First-principles data

Calculations on the gas-phase ion-pair formation e⁻ + GeH(NH2) → GeH⁺ + NH2⁻ + e⁻ with B2GP-PLYP-D3(BJ)//ωB97X-D3(BJ) (remark: not checked against measurements) yield a thermochemical threshold energy at 0 K of 10.84 eV.

With ωB97M(2)//PBE0-D3(BJ), we obtain for the gas-phase reaction AlH3 + H2O → AlH2(OH) + H2 (remark: not checked against measurements; the reactants first form a complex; the barrier from the reactants' complex may be much higher) an activation enthalpy at 298 K (one step, from separated reactants) of -19.0 kJ/mol.

Calculations on a substitutional Si impurity at the S site in zinc blende CdS [F-43m] with HSE06 (remark: a further charge may be stable) yield a highest stable charge of 4 e and a lowest stable charge of -1 e.

Calculations on the reaction GeH<sub>2</sub>(CO)(g) + e⁻ → GeH(CO)(g) + H⁻(g) with ωB97M-V//ωB97X-D3(BJ) (remark: not checked against measurements) yield a thermochemical threshold energy at 0 K of 1.97 eV.

With ωB97M-V//ωB97X-D3(BJ), we obtain for the gas-phase EI fragmentation pathway SeOF<sub>3</sub> + e⁻ → SeOF<sub>2</sub> + F⁺ + 2e⁻ (remark: not checked against measurements) a thermochemical threshold energy at 0 K of 18.27 eV.

With RPBE//r²SCAN+rVV10, we obtain for the reaction Ga(N2H4)* + 3 F* → Ga vacancy + GaF3(N2H4)(g) at a top Ga atom (originally bonded to 3 F and 2 O) on surface-fluorinated β-Ga<sub>2</sub>O<sub>3</sub>(010), 11.6 F nm⁻² (1.37 nm² cell) (remark: not checked against measurements; the surface is metastable, as it has a lower form) a desorption energy of the etch product of 2.30 eV.

Calculations on a native Ge interstitial in zinc blende Si<sub>0.5</sub>Ge<sub>0.5</sub> (an ordered alloy, charge +2) with r2SCAN (remark: such values missed their lab check; one k-point can split like atoms by about 0.3 eV; the frozen core may make Si's shifts 10 to 20% too large) yield an initial-state Si 2p binding-energy shift from the perfect crystal (mean over 4 atoms 2.5 Å from the defect's centre) of 0.91 eV and an initial-state Si 2p binding-energy shift from the perfect crystal (mean over 5 atoms 4.6 Å from the defect's centre) of 0.48 eV.

With transition-state theory on r²SCAN+rVV10, we obtain for butanoic acid adsorbed on non-crystalline Si<sub>3</sub>N<sub>4</sub> with 4.3 surface NH<sub>2</sub> and 4.3 surface NH per square nanometer (1.16 nm² cell, gas at 10 Pa) (remark: not checked against measurements; one patch of a glass that a learned potential made; the slab has a lower form) a log10 of the equilibrium fractional coverage by the intact molecule, ignoring reactions (250 °C) of -3.6.

Calculations on a substitutional Fe impurity at the Ti site in C54 TiSi<sub>2</sub> with PBEsol (remark: not checked against measurements) yield a lowest principal value of the elastic dipole (positive if it expands the crystal) of -8.8 eV, a middle principal value of the elastic dipole (positive if it expands the crystal) of -8.1 eV and a highest principal value of the elastic dipole (positive if it expands the crystal) of -7.1 eV.

Calculations on Ga diffusion along the Σ9 (221)[1-10] symmetric tilt grain boundary in fcc Au with PBEsol (remark: the same calculation in r2SCAN missed its lab check) yield a migration barrier of the pair of substitutional Ga and a vacancy on Au sites (along [1-10]) of 0.29 eV, a migration barrier of the pair of substitutional Ga and a vacancy on Au sites (along [11-4]) of 0.47 eV, a migration barrier of the Ga interstitial or interstitialcy (along [1-10]) of 0.45 eV and a migration barrier of the Ga interstitial or interstitialcy (along [11-4]) of 1.13 eV.

With r²SCAN+rVV10, we obtain for a surface Ru atom (bonded to 6 Al and 4 Ru, and to Cl of the adsorbate; level with the adsorbate-free surface's top heavy atom; one of 3 alike) beside reacted MoOCl4 (split into Cl3MoO (on Al and Ru) and Cl (on Al and Ru)) on clean RuAl(110) surface (coverage 1.00 per nm²) (remark: other products may be lower) a shortest bond length Ru-Al of 2.52 Å, a longest bond length Ru-Al of 2.66 Å, a shortest bond length Ru-Ru of 2.86 Å, a longest bond length Ru-Ru of 3.05 Å and a bond length Ru-Cl (to the adsorbate) of 2.50 Å.

With PBEsol ΔSCF on r²SCAN+rVV10 geometries, we obtain for a surface Hf atom (bonded to 6 O, and to F of the adsorbate; 3.3 Å below the adsorbate-free surface's top heavy atom) beside intact adsorbed BF3 on amorphous HfO2 with 6.7 OH per nm² (coverage 0.84 per nm²) (remark: its lab check passed, but had no case like this; one small patch, and a learned potential made the glass; its calibration, in a metal, may not carry over; a bond of the surface opens; less sure for a transition metal in a compound) a core-level Hf 4f7/2 binding energy (from the vacuum level of the adsorbate-free surface, calibrated to one measured line) of 20.57 eV.

Calculations on the AbA BaB stacking configuration of the H-WSTe-on-MoSe<sub>2</sub> bilayer (Te-W-S, Te facing MoSe<sub>2</sub>) (sites lettered from the bottom, anions in capitals, strained to a common lattice) with HSE06 on r²SCAN+rVV10 geometries (remark: not checked against measurements) yield a valence band maximum relative to the vacuum above (at Γ) of -6.160 eV, a share of the valence band maximum on layer 1 from the bottom of 2 %, a share of the valence band maximum on layer 2 from the bottom of 98 %, a conduction band minimum relative to the vacuum above (at K) of -5.329 eV, a share of the conduction band minimum on layer 1 from the bottom of 100 % and a share of the conduction band minimum on layer 2 from the bottom of 0.00 %.

Calculations on the gas-phase dissociative ionization e⁻ + SiMe3(NHtBu) → SiMe3⁺ + NHtBu + 2 e⁻ with B2GP-PLYP-D3(BJ)//ωB97X-D3(BJ) (remark: not checked against measurements) yield a thermochemical threshold energy at 0 K of 10.50 eV.

With ωB97M-V//ωB97X-D3(BJ), we obtain for the separation of Fe(C<sub>6</sub>H<sub>6</sub>)⁺ into Fe⁺ and C<sub>6</sub>H<sub>6</sub> fragments in vacuum (remark: not checked against measurements; unsure, as CCSD(T) disagrees; a structure keeps a stray imaginary mode; a ground state's spin is unsure) a dissociation energy at 0 K of 2.94 eV.

Calculations on a •N≡Ga3 center near the interface of Al<sub>2</sub>O<sub>3</sub> on GaN(0001) (1.1 Å into the GaN from interface 2, the N face, (000-1), of GaN against Al2O3, total charge 0, reaction: N-H + H′2 → N-H′ + HH′) with r²SCAN + transition-state theory with a kT/h prefactor (remark: one path at one site in one model; not checked against measurements) yield a log10 of the zero-point-corrected forward rate per second (at 125 °C) of -9.1, a log10 of the zero-point-corrected forward rate per second (at 400 °C) of 0.1, a log10 of the zero-point-corrected reverse rate per second (at 125 °C) of -9.1 and a log10 of the zero-point-corrected reverse rate per second (at 400 °C) of 0.1.

With RPBE, we obtain for a near-interface Si dangling bond with three C back-bonds at SiO<sub>2</sub>/4H-SiC(1-100) (0.2 Å into the 4H-SiC from interface 1, total charge 0, reaction: Si• + H2 → Si-H + H) (remark: one path at one site in one model; the same calculation in HSE06 missed its lab check) an energy of the initial state relative to the neutral dangling bond alone and H2 in the gas of 0.14 eV and a reaction energy from separated reactants to separated products of 0.91 eV.

Calculations on *Al(C<sub>2</sub>H<sub>5</sub>)<sub>3</sub> + *TiF<sub>4</sub> → *Al(C<sub>2</sub>H<sub>5</sub>)<sub>3</sub>F + *TiF<sub>3</sub> on Al-terminated Al<sub>3</sub>Ti(110) with harmonic transition-state theory on r²SCAN+rVV10//rev-vdW-DF2 (remark: the same calculation in rev-vdW-DF2 missed its lab check on barriers; may include the slab's own magnetism; only an estimate, as no saddle converged; a reactant or product has no intact minimum) yield a log10 of the backward rate constant in s⁻¹ (300 °C, per site at unit coverages) of 6.2.

With PBE0-D3(BJ)//ωB97X-D3(BJ), we obtain for the reaction SnH<sub>3</sub>F(g) + e⁻ → SnH<sub>2</sub>F⁺(g) + H(g) + 2e⁻ (remark: not checked against measurements) a thermochemical threshold energy at 0 K of 11.14 eV.

Calculations on the reaction Si-O + H2O → Si-OH + H-O of one molecule with one Si-O bond in densified a-SiO<sub>2</sub> (at one 1.62 Å bond picked as typical, with the attacked Si bonded to 4 O, and the leaving O to 2 Si at an angle of 137° to the bond) with r²SCAN+rVV10 (remark: this method missed its lab check on reaction energies; the glass is a bond-switching model; other bonds change too; the attacked bond doesn't fully break) yield a reaction energy (from the free gas and the empty glass, negative if favourable) of 0.89 eV.

Calculations on an O atom (bonded to 2 Ga; to 3 Ga without the defect; 2.11 Å from the defect) at an O vacancy holding one H (charge +1; as H on metal; the missing O was bonded to 3 Ga; nearest metals Ga at 2.0 Å, Ga at 2.2 Å, Ga at 2.7 Å, Ga at 3.0 Å and Ga at 3.3 Å) in amorphous indium-gallium oxide (1:5 In:Ga) with r2SCAN (remark: not checked against measurements; a learned potential made the glass; includes a lasting rearrangement of the glass; without the cell's charged background, about 0.2 eV higher per unit of positive charge; with the core hole its sign may differ) yield an initial-state O 1s binding-energy shift (relative to its element's mean in the defect-free film) of -0.82 eV and an initial-state O 1s binding-energy shift (relative to the same atom without the defect) of -0.12 eV.

Calculations on SiHI* → SiI* + H* on Mo(321) with harmonic transition-state theory on RPBE//rev-vdW-DF2 yield a log10 of the forward rate constant in s⁻¹ (200 °C) of 12.9, a log10 of the forward rate constant in s⁻¹ (300 °C) of 12.9, a log10 of the forward rate constant in s⁻¹ (400 °C) of 13.0 and a log10 of the backward rate constant in s⁻¹ (300 °C, per site at unit coverages) of 9.0.

Calculations on CHOH on Al-terminated Al<sub>3</sub>Ta(110) with r²SCAN+rVV10//rev-vdW-DF2 (remark: the same calculation in rev-vdW-DF2 missed its lab check) yield a formation energy (against CH4(g), H2O(g) and H2(g)) of 1.93 eV.

With LAK ΔSCF on r²SCAN geometries, we obtain for an O atom (bonded to 1 Al at 1.77 Å and 2 Hf at 2.12 to 2.16 Å; bonded to the added Al; 2.1 Å into the amorphous HfO2 from the electrode's outer plane) at Al on Ti's site (0.9 Å outside the electrode's outer plane) in a stack of amorphous HfO2 between TiN(001) electrodes with 5.2 more O per nm² (remark: atoms' shifts narrowly missed their lab check; one small model of the interface; the stack has a lower, rebuilt form; includes a wider rearrangement of the stack; atoms move off their sites; the shift's zero is unsure by a few tenths of an eV) a core-level O 1s binding-energy shift (relative to the mean line 3 to 5.5 Å from the metal in the amorphous HfO2 without the defect) of 0.08 eV.